Task: estimate the DFT-r2SCAN result for PbSn2GeTe4 (Cm) (temperature: 600, carriers: electrons, doping: 19).
Answer: ratio of the maximum n-type power factor along the best axis to the worst-axis power factor at the same carrier concentration (AMSET, 600 K) 1.4, ZT at optimal n-type doping (T = 600 K, assumed κL) 1.01, deformation potential constant E1 for electrons 3.4 eV and high-frequency dielectric constant used as input to AMSET 34.4